Simulation summary

formula, symmetry, case, method, remark, result
Ba₂MgF₆, I4/mmm, -, PET-MAD-S 1.6 (machine-learned potential), -, average volume per atom 14.7 Å³/atom
BeK2SiTeSe3, P1, -, PBEsol, -, density 3.663 g cm⁻³; avg. NN distance rNN 2.512 angstrom; cell parameter a 6.484 angstrom; unit cell dimension b 6.525 angstrom; c 6.694 angstrom; average distance from the K site to its 4 nearest neighbors 3.289 angstrom
LaZnAl, P6₃mc, -, PET-MAD-S 1.6 (machine-learned potential), doubtful: it relaxed to a cell whose proportions differ from the given one's by over 8%, average volume per atom 23.9 Å³/atom
1:2 ordered perovskite Ba₃NiNb₂O₉, -, -1.5% uniaxial strain along [11-20], PBEsol, -, average volume per atom 13.1 Å³/atom